Computed values

Crystal  Space group  System  Functional  Calculated energy gap [eV]  observed
GaAl₂As₂Sb  I4̄m2  under uniaxial strain of +2.25% in the [100] direction  HSE06 hybrid DFT  1.50  -
Ta3Ru  Pm-3n  -  HSEsol+SOC  0.00  -
double perovskite strontium aluminum niobate  -  -  B1WC  4.49  -
NaSr2LaSe4  P2/m  -1.5% biaxial strain in the (001) plane, other dimensions held  HSE06 hybrid DFT  2.21  -
Pt2IrCu3  P4/mmm  -  HSE06 hybrid DFT  0.00  -
CaPtGeSi2  I4mm  -  HISS  0.00  -
Ta₄Nb₃Ti  P4/mmm  -  DFT (PBEsol)  0.00  -
SrAg2Se2  P-3m1  -  HISS+SOC  1.76  -
NbMo  Amm2  -  HSE06 hybrid DFT  0.00  -
NaLi₂AcP₂  P3̄m1  -  DFT-LDA  0.76  -
BaY₃Al₈  P3m1  -  r2SCAN meta-GGA  0.00  -
Sr₂IrNi  R3m  -  rVV10  0.00  -
ordered Cd₀.₂Zn₀.₈O  I4̄m2  -  DFT-LDA  0.28  -
LaHf₃  Cmmm  -  DFT-LDA  0.00  -
Mg5CdS2Se2Te2  P1  -  DFT-LDA  1.69  -
ScPtAg₂  P4/mmm  at a pressure of 10 GPa  sX-LDA  0.00  -
scandia  C2/m  -  DFT (PBEsol)  3.82  Sc2O3 (Ia-3): band gap 5.7 eV
LaBiAl₂O₆  R3  +1% equibiaxial strain in (0001)  CAM-B3LYP+SOC  6.79  -
VMo₂N₃  R32  -  HSE06 hybrid DFT  0.00  -
HfZnGa₂  P4/mmm  constrained to the TiZnGa₂ lattice  DFT-LDA  0.00  -
AlB2-type titanium diboride  P6/mmm  -  HSE06 hybrid DFT  0.00  band gap 0 eV (a metal, no gap)
Na₂HgSiS₄  I4̄2m  under uniaxial strain of -3% in the [110] direction  HSE06 hybrid DFT  2.35  -
KNaSbH  P3m1  -  HSE06 hybrid DFT  1.43  -
NbVO5  Pmn21  +2.4% biaxial strain in the (001) plane  r²SCAN+rVV10  2.17  -